Calculations on Rh5Ni in P4/mmm with r2SCAN yield a lowest zone-center optical phonon frequency (negative if imaginary) of 98.40 cm^-1.